formula, case, theory, valence-band maximum (VBM) of the upper half-slab on the absolute vacuum scale [eV], E_LUMO − E_vac for the upper half of the slab [eV]
α-cristobalite SiO2(101) with an F coverage of 4.9 nm⁻², 1.63 nm² cell, HSE06//r2SCAN+rVV10, -10.31, -2.06